Computed values

At the PBE level, Be7P2N8 (F-43m) shows a heat of formation of -0.91 eV atom⁻¹. According to r2SCAN, HfAuAl (P3m1) has a heat of formation of -0.57 eV atom⁻¹. At the r2SCAN+rVV10 level, Gd4C2OF2 (P-3m1) shows a heat of formation of -2.23 eV atom⁻¹. According to r2SCAN, Ag2HgO2 (P41212) has a heat of formation of -0.27 eV atom⁻¹. According to LDA, MnSbO<sub>4</sub> (I4<sub>1</sub>md) has a heat of formation of -1.75 eV atom⁻¹. At the r2SCAN+rVV10 level, Ba<sub>2</sub>BiF (P4/nmm) shows a heat of formation of -2.34 eV atom⁻¹. At the rev-vdW-DF2 level, KAu (R-3m) shows a heat of formation of -0.26 eV atom⁻¹. According to r2SCAN, ZnSbF<sub>7</sub> (Imma) has a heat of formation of -2.51 eV atom⁻¹.